First-principles data

According to PET-MAD corrected by r2SCAN, by classical dynamics, Na1 O5 P1 Te1 in P-1 (remark: an upper limit) has a base-10 logarithm of the sodium tracer diffusivity D* (or its upper bound) at 600 K and 2% vacancies on the Na sublattice, by MD using a DFT-corrected machine-learning potential of -7.71 cm²/s and a logarithm of the sodium ion conductivity (or its upper limit) at 600 K with 2% vacancies on the sodium sublattice of -3.28 log₁₀ of S/cm.
At the PET-MAD corrected by r2SCAN+rVV10, by classical dynamics level, Br6 Na3 Y1 in P21/c shows a base-10 logarithm of the sodium tracer diffusivity D* (or its upper bound) at 600 K and 2% vacancies on the Na sublattice, by MD using a DFT-corrected machine-learning potential of -7.03 cm²/s and a logarithm of the sodium ion conductivity (or its upper limit) at 600 K with 2% vacancies on the sodium sublattice of -2.33 log₁₀ of S/cm.